Calculated properties

Within LDA, a (1 1 0) slab of tetragonal NiPtSi2 in P4mm (4.6 Å slab) is found to have a mean NN distance of 2.322 Å, a geometric slab thickness excluding atomic radii of 2.560 Å and a minimum nearest-neighbour distance of 2.257 Å.